compound  case  theory  remark  isotropic ⁴³Ca hyperfine coupling a [MHz]  axial ⁴³Ca hyperfine coupling b (A∥ = a + 2b) [MHz]
monoclinic HfO₂  N dopant on an O site next to a Ca dopant on a Hf site, charge +2, spin 1/2, on the O site with 3 Hf at a mean 2.08 Å, about C1 symmetry, nucleus: Ca with 6 O at 2.11 to 2.32 Å and 1 N at 2.49 Å, part of the defect, 2.49 Å from the atom with the most spin  DD-PBE0 on HSE06 geometries  the isotropic part lacks core polarization  -1.43  -0.33
corundum (Al₂O₃)  Ge dopant on an Al site next to a Ca dopant on an Al site, charge +2, spin 1, about C1 symmetry, nucleus: Ca with 6 O at 2.07 to 2.35 Å, part of the defect, 4.13 Å from the atom with the most spin  PBEsol on HSE06 geometries  the isotropic part lacks core polarization  -7.78  -1.62